According to r2SCAN, tetragonal Ga16Co3Sc4 (P4/mmm) has an interband ε2 (3 eV) of 22 and an interband ε2 (5 eV) of 10.